* HZO (#7), nitrogen at an interstitial site (N_i), ordered phase of the alloy, lowest-energy point on the hopping path: GGA-PBEsol (remark: a rival form or path lies close; not checked against measurements) defect relaxation volume in charge state +3 at EF = E_VBM 9.0 Å3, charge-state +3 relaxation volume, Fermi level pinned to the conduction band edge 15.7 Å3
* beta-silicon nitride, bromine at an interstitial site (Br_i), most stable configuration on the diffusion path: GGA-PBEsol (remark: not checked against measurements) defect relaxation volume in charge state +1 at EF = E_VBM 6.6 Å3, charge-state +1 relaxation volume, Fermi level pinned to the conduction band edge 8.7 Å3